Simulation summary

With r²SCAN molecular dynamics, we obtain for one impact of a neutral 6.8 eV Xe atom on bare Pt(111) (incident at 30° from the normal, on a line that passes 1.27 Å from Pt at the top and 1.59 Å from Pt at the top, slab at 0 K, depths below the host's highest atom, negative above it) (remark: one trajectory, not a mean) a kinetic energy of the slab (at 1.3 fs) of 0.00 eV, a kinetic energy of the slab (at 24 fs) of 0.00 eV, a kinetic energy of the slab (at 44.4 fs) of 0.00 eV, a kinetic energy of the slab (at 65 fs) of 0.00 eV, a kinetic energy of the slab (at 86.9 fs) of 0.11 eV and a kinetic energy of the slab (at 103.1 fs) of 0.97 eV.
With r²SCAN molecular dynamics, we obtain for one impact of a neutral 35 eV Ar atom on two-dimensional MoS2 monolayer (perpendicular incidence, nominal impact point 0.1 Å from the midpoint of the top layer's widest interatomic gap, incidence axis 1.73 and 1.87 Å from S atoms in that layer, Ts = 0 K, depth zero at the host's topmost atom and increasing into the bulk) (remark: one trajectory, not a mean) a kinetic energy of the slab (at 1 fs) of 0.00 eV, a kinetic energy of the slab (at 6 fs) of 0.00 eV, a kinetic energy of the slab (at 11 fs) of 0.01 eV, a kinetic energy of the slab (at 16.2 fs) of 0.15 eV, a kinetic energy of the slab (at 21.9 fs) of 1.26 eV and a kinetic energy of the slab (at 28.8 fs) of 4.67 eV.
With r²SCAN molecular dynamics, we obtain for one impact of a neutral 15 eV Ar atom on clean Cu(111) surface (perpendicular incidence, nominal impact point 0.1 Å from the midpoint of the top layer's widest interatomic gap, incidence axis 1.36 and 1.47 Å from Cu atoms in that layer, Ts = 0 K, depth zero at the host's topmost atom and increasing into the bulk) (remark: one trajectory, not a mean) a kinetic energy of the slab (at 1.3 fs) of 0.00 eV, a kinetic energy of the slab (at 8.9 fs) of 0.00 eV, a kinetic energy of the slab (at 16.6 fs) of 0.00 eV, a kinetic energy of the slab (at 24.5 fs) of 0.02 eV, a kinetic energy of the slab (at 33.3 fs) of 0.42 eV and a kinetic energy of the slab (at 37.8 fs) of 1.54 eV.
With r²SCAN molecular dynamics, we obtain for one impact of a neutral 5 eV H atom on Si(100)-(2×1), with one Cl on each dimer atom (incident along the normal, on a line that passes 1.91 Å from Si 1.2 Å below the top and 0.14 Å from Si 2.5 Å below the top, slab at 0 K, depths below the host's highest atom, negative above it) (remark: one trajectory, not a mean) a kinetic energy of the slab (at 12.4 fs) of 0.00 eV, a kinetic energy of the slab (at 14.3 fs) of 0.00 eV, a kinetic energy of the slab (at 16.7 fs) of 0.20 eV, a kinetic energy of the slab (at 20.1 fs) of 0.72 eV, a kinetic energy of the slab (at 26.5 fs) of 0.53 eV and a kinetic energy of the slab (at 33.4 fs) of 0.29 eV.
Calculations on one impact of a neutral 42 eV Ar atom on (0001) plane of graphite (incident along the normal, aimed at a point 0.1 Å from the highest C atom, on a line that passes 0.10 Å from C at the top and 1.36 Å from C at the top, slab at 0 K, depths below the host's highest atom, negative above it) with r²SCAN molecular dynamics (remark: one trajectory, not a mean) yield a kinetic energy of the slab (at 59 fs) of 16.32 eV, a kinetic energy of the slab (at 74.6 fs) of 14.16 eV, a kinetic energy of the slab (at 84.2 fs) of 14.67 eV, a kinetic energy of the slab (at 94.1 fs) of 14.06 eV and a kinetic energy of the slab (at 136.2 fs) of 14.59 eV.
With r²SCAN molecular dynamics, we obtain for one impact of a neutral 8 eV He atom on bare W(100) (incident along the normal, on a line that passes 1.16 Å from W at the top and 1.63 Å from W at the top, slab at 0 K, depths below the host's highest atom, negative above it) (remark: one trajectory, not a mean) a kinetic energy of the slab (at 85.3 fs) of 0.25 eV.
Calculations on one impact of a neutral 35 eV Ar atom on clean Mo(110) surface (normal incidence, impact parameters 0.87 Å to top-layer Mo and 0.84 Å to Mo at depth 2.1 Å, slab at 0 K, depth measured from the topmost host atom, positive inward) with r²SCAN molecular dynamics (remark: one trajectory, not a mean) yield a kinetic energy of the slab (at 29.3 fs) of 9.76 eV, a kinetic energy of the slab (at 38.1 fs) of 13.44 eV, a kinetic energy of the slab (at 59.6 fs) of 15.62 eV, a kinetic energy of the slab (at 69 fs) of 13.06 eV, a kinetic energy of the slab (at 78.2 fs) of 10.20 eV and a kinetic energy of the slab (at 96.6 fs) of 10.39 eV.
With r²SCAN molecular dynamics, we obtain for one impact of a neutral 15 eV Ar atom on bare m-HfO2(-111) surface (target at 0 K, bombarded at normal incidence, line of incidence 0.80 Å from O (1.2 Å below the surface) and 1.59 Å from Hf (1.2 Å below), depth zero at the highest host atom, negative on the vacuum side) (remark: the total energy wasn't well conserved; one trajectory, not a mean) a kinetic energy of the slab (at 227.7 fs) of 5.29 eV.
Calculations on one impact of a neutral 15 eV Ar atom on rearranged NH2/NH-functionalized a-Si3N4 surface (incident along the normal, aimed at a point 0.1 Å from the highest Si atom, on a line that passes 0.60 Å from H 0.7 Å above the top and 0.66 Å from N at the top, slab at 0 K, depths below the host's highest atom, negative above it) with r²SCAN molecular dynamics (remark: the total energy wasn't well conserved; one trajectory, not a mean; a learned potential made the glass) yield a kinetic energy of the slab (at 51.3 fs) of 6.62 eV, a kinetic energy of the slab (at 76 fs) of 4.42 eV, a kinetic energy of the slab (at 111.7 fs) of 5.75 eV, a kinetic energy of the slab (at 134.9 fs) of 6.15 eV, a kinetic energy of the slab (at 170.3 fs) of 5.05 eV and a kinetic energy of the slab (at 186.9 fs) of 4.41 eV.
Calculations on one impact of a neutral 15 eV Ar atom on bare Ru(0001) (incident along the normal, aimed at a point 0.1 Å from the middle of the widest gap between the top atoms, on a line that passes 1.46 Å from Ru at the top and 1.58 Å from Ru at the top, slab at 0 K, depths below the host's highest atom, negative above it) with r²SCAN molecular dynamics (remark: one trajectory, not a mean) yield a kinetic energy of the slab (at 1.3 fs) of 0.00 eV, a kinetic energy of the slab (at 8.9 fs) of 0.00 eV, a kinetic energy of the slab (at 16.6 fs) of 0.00 eV, a kinetic energy of the slab (at 24.4 fs) of 0.01 eV, a kinetic energy of the slab (at 33.1 fs) of 0.17 eV and a kinetic energy of the slab (at 39.9 fs) of 1.20 eV.
With r²SCAN molecular dynamics, we obtain for one impact of a neutral 15 eV Ar atom on rearranged form of amorphous SiO2 with F (target at 0 K, bombarded at normal incidence, line of incidence 0.56 Å from F (1.4 Å below the surface) and 0.92 Å from Si (2.3 Å below), depth zero at the highest host atom, negative on the vacuum side) (remark: the total energy wasn't well conserved; one trajectory, not a mean; a learned potential made the glass) a kinetic energy of the slab (at 638.1 fs) of 2.30 eV and a kinetic energy of the slab (at 680.1 fs) of 2.22 eV.